First-principles data

Formula	Symmetry	Theory	Bulk modulus B [GPa]
Ga1 In1 N3 Sc1	No. 156	PET-OMAD-S (machine-learned potential)	194